## NiSnSb [Pbca]
DFT (PBE) results
largest local spin magnetic moment μ_spin: 0.000 Bohr magnetons

## CuAu-ordered GaSb0.5As0.5 [P-4m2]
r2SCAN meta-GGA results
ΘD (elastic): 298.4 K

## Li2TaAsO6 [R-3]
MACE-MPA-0 (machine-learned potential) results
minimum optical phonon frequency ω_min at the Γ point (imaginary modes negative): -59.50 1/cm

## boron nitride (BN) [P-6m2]
DFT-LDA results
formation energy: 0.9 eV per atom
observed: BN (hexagonal, P63/mmc): formation enthalpy = -60.2 kcal/mol, or -1.31 eV/atom (298 K, fluorine combustion calorimetry)

## trilithium bismuthide (Li3Bi) [P63/mmc]
PET-OMAD-S (machine-learned potential) results
cell volume per atom: 21 Å³ per atom

## ZrRu3C [Pm-3m], at 4 GPa
DFT (PBEsol) results
N(E) within ~0.2 eV of EF: 0.285 states/eV per atom

## GaAlAs2 [P3m1]
DFT (PBEsol) results
modulus of rigidity (Hill average): 40.03 GPa
Hill-averaged Young's modulus: 101.2 GPa
c11: 130.4 GPa
c12: 48.06 GPa
c13: 33.66 GPa

## FeB-type HfSi [Pnma], +2% uniaxial strain along [100], other dimensions held
rev-vdW-DF2 results
N(E) within ~0.2 eV of EF: 0.219 states/eV per atom
elastic strain energy: 5.004 meV per atom
uniaxial tensile stress (negative in compression): 4.644 GPa

## MgTiO3, sheet
DFT (PBEsol) results
direction-averaged hole mass mh (harmonic mean): 1.953 m_e
average two-dimensional elastic modulus E2D: 102.9 N/m

## Cu2CdGeO4 [P-3m1]
MACE-MPA-0 (machine-learned potential) results
minimum optical phonon frequency ω_min at the Γ point (imaginary modes negative): 28.05 1/cm

## HfSnS2Se2 [P3m1], at 2 GPa
PBE+D3(BJ) results
minimum optical phonon frequency ω_min at the Γ point (imaginary modes negative): 28.03 1/cm

## ordered Zr0.5Ti0.5O2 [P21212], -1.5% biaxial strain in the (010) plane
rigid-ion Morse (force field) results
cell volume per atom: 11 Å³ per atom

## In2AlPAs2 [Cm], at 8 GPa
DFT (PBEsol) results
direction-averaged hole mass mh (harmonic mean): 0.162 m_e

## ScZnInO4 [R3m], -1.6% uniaxial strain along [11-20]
SevenNet-l3i5+D3(BJ) (machine-learned potential) results
minimum optical phonon frequency ω_min at the Γ point (imaginary modes negative): 76.19 1/cm

## tin(IV) oxide (SnO2), sheet, -1% uniaxial strain in its plane, at right angles to a shortest lattice vector
vdW-DF2 results
elastic strain energy: 1.010 meV per atom
σ2D (uniaxial, tensile positive): -1.033 N/m

## Ge2Sb4SeTe7 [Cm], -2.4% uniaxial strain along [010]
r2SCAN+rVV10 results
largest Te–ligand distance in the first coordination shell: 3.332 Å
mean transverse strain ε_trans: 0.827 %